DFT results

monoclinic Bi<sub>4</sub>Se<sub>4</sub>I<sub>3</sub>Br in Pm, #6 by HSE06 (remark: doubtful: it includes the strain energy of another functional's geometry) → alloy formation enthalpy from the Pnma parent compounds BiSeI and BiSeBr 1.456 meV atom⁻¹